Simulation summary

Within DFT-r2SCAN, hydrogen at an interstitial site paired with substitutional oxygen on the carbon site in 4H-carborundum (hexagonal C site, spin moment 0 μB in charge state +3 and 1 μB in charge state +2) (remark: one charge is never the lowest (negative U); the pair isn't bound at some charges; such energies were too low in their lab check) is found to have a vertical transition energy for radiative electron capture, initial charge state +3 of 0.92 eV, a vertical optical ionization energy, electron to the conduction band, initial charge state +2 of 2.53 eV, a photon energy of vertical emission on hole capture at charge +2, if radiative of 0.08 eV and a vertical photoionization energy for hole emission from charge state +3 of 1.69 eV.

Within HISS, Mg on Hf's site next to a vacancy of O in monoclinic HfO2 in P21/c (on the O site with 3 Hf neighbours at a mean 2.08 Å, net spin 1 μB at charge -1 and 0 μB at charge -2, in a metastable form at charge -2) (remark: the host also self-traps holes; such values missed their lab check) is found to have a photon energy of vertical emission on hole capture at charge -2, if radiative of 4.66 eV.

A vacancy on the nitrogen sublattice paired with substitutional germanium on the aluminum site in wurtzite aluminium nitride in P6$_3$mc, no. 186 (total spin moment of 0 μB in the +2 charge state and 1 μB in the +1 charge state) was studied in DFT-r2SCAN (remark: such energies were too low in their lab check), where its vertical transition energy for radiative electron capture, initial charge state +2 equals 1.53 eV, its vertical optical ionization energy, electron to the conduction band, initial charge state +1 equals 3.44 eV, its photon energy of vertical emission on hole capture at charge +1, if radiative equals 1.46 eV and its vertical photoionization energy for hole emission from charge state +2 equals 3.37 eV.